compound	symmetry	case	theory	remark	most stable charge state (at the core, Fermi level at mid-gap) [e]	most stable charge state (in the bulk, Fermi level at mid-gap) [e]	transition level above the bulk valence band (+1/0, at the core) [eV]	transition level above the bulk valence band (0/-1, at the core) [eV]	transition level above the bulk valence band (+1/0, in the bulk) [eV]	transition level above the bulk valence band (0/-1, in the bulk) [eV]
C1 Si1	P6<sub>3</sub>mc, hexagonal	Cr on Si's site at the Si core of the basal 90° Shockley partial, 4H polytype, Burgers vector 1/3⟨1-100⟩, line along ⟨11-20⟩, glide plane (0001), core structure: glide set, with the double-period reconstruction, one defect per 12.3 Å of line	HSE06 on r²SCAN geometries	not checked against measurements	0.00	0.00	1.47	1.65	0.01	2.36